Computed values

gas-phase reaction WO2F → WOF + O | RPBE//PBE0-D3(BJ) (remark: not checked against measurements) | heat of reaction, ΔH, at 298 K 700.0 kJ/mol
gas-phase reaction Zn(iPr-amd)(C2H5) → Zn(iPr-amd) + C2H5, iPr-amd: N,N'-diisopropylacetamidinate | r2SCAN+rVV10//PBE0-D3(BJ) (remark: not checked against measurements) | heat of reaction, ΔH, at 298 K 261.4 kJ/mol